{"formula": "one Sc atom on an ideal, vacancy-free hexagonal bilayer SiO2 film (free-standing)", "xc": "rev-vdW-DF2 on r2SCAN+rVV10 geometries", "remark": "not checked against measurements; assumes that the spin changes freely", "energy barrier for passing through the monolayer from the landing site [eV]": 1.34}
{"formula": "amorphous Si3N4, surface groups: 4.3 NH2/nm² + 4.3 NH/nm²", "case": "reaction PhCOOH → C7H5O2* + H* (by O-H scission, opening one of the surface's Si-N bonds; PhCOOH = benzoic acid), surface cell area 1.16 nm²", "xc": "HSE06-D3(BJ)//r2SCAN+rVV10", "remark": "not checked against measurements; its edge-sharing tetrahedra may be unusually reactive; one patch of a glass that a learned potential made; the slab has a lower form", "reaction energy from the separated reactants to the adsorbed products [eV]": -1.33}
{"formula": "reaction Ni(iPr-amd)2* → Ni(iPr-amd)* + iPr-amd* on Ni/Si-terminated NiSi(111)", "case": "iPr-amd: N,N'-diisopropylacetamidinate", "xc": "rev-vdW-DF2", "remark": "this method missed its lab check; the barrier may be far too high, as the path may not begin at the reactant's lowest pose", "forward activation barrier from the adsorbed reactant [eV]": 0.88, "E_TS relative to the gas-phase reactant [eV]": -2.68}
{"formula": "tin substituting for germanium in a free-standing black-phosphorus-like puckered GeS monolayer", "xc": "dielectric-dependent range-separated hybrid r2SCAN", "stable defect charge q (E_F = midgap) [e]": 0.00, "sole stable charge state [e]": 0.00}
{"formula": "diamond cubic Si", "sg": "Fd-3m", "case": "C migration by the vacancy mechanism, path: the lowest for long-range travel, on Si's site, paired with a vacancy of Si, charge -1", "xc": "r2SCAN", "migration barrier [eV]": 2.72}
{"formula": "otherwise H-covered Si(001)-2×1, with its top layer of Ge", "case": "reaction SiHCl* → Si* + HCl(g) (elimination from an adsorbed fragment; the group's Cl leaves with one of its own H atoms) bridging neighbouring atoms of two dimers in one row (Ge and Ge), 2.36 nm² cell", "xc": "r2SCAN+rVV10", "TS distance between the Cl and H atoms that become bonded [Å]": 1.36, "d(Si–Cl) at the TS (bond cleaved) [Å]": 3.21, "d(Si–H) at the TS (bond cleaved) [Å]": 2.06, "lower-bound estimate of the transition structure's imaginary frequency [cm-1]": 101}
{"formula": "amorphous oxide with a metal composition of In:Ga:Zn = 5:1:6", "case": "O atom (of a hydroxyl; neighbours Ga at 2.05 Å (which has 5 O), Zn at 2.12 Å (5 O), In at 2.22 Å (5 O); H at 0.984 Å; 0.98 Å from the defect) at interstitial H (charge +1; as a hydroxyl; nearest metals Zn at 2.6 Å, Ga at 2.7 Å, Zn at 2.8 Å, Zn at 2.8 Å and In at 2.9 Å), 1 eV smearing, energy calibration from the experimental ZnO peak position", "xc": "LAK with a full core hole on r2SCAN geometries", "remark": "not checked against measurements; a learned potential made the glass", "maximum cross-section σ_max of the 1st of 3 O K-edge absorption peaks [Mb]": 1.02, "oxygen K-edge photoabsorption cross section at peak 2 of 3 [Mb]": 1.23, "O K-edge XANES intensity at the top of peak 3 of 3 (as a cross section) [Mb]": 0.46}
{"formula": "cubic diamond (carbon)", "case": "H_i diffusion, path: the lowest for long-range travel, charge +1", "xc": "HSE06", "remark": "the same calculation in r2SCAN missed its lab check", "migration volume ΔV_m = ∂E_m/∂P [Å³]": -0.7, "slope of migration energy vs. tensile biaxial strain in the (001) plane [meV/%]": 37, "smallest signed change in migration barrier per unit tensile strain over all orientations, uniaxial stress along [110] [meV/%]": -3, "highest change in migration barrier per unit tensile strain over all orientations, uniaxial stress along [110] [meV/%]": 39}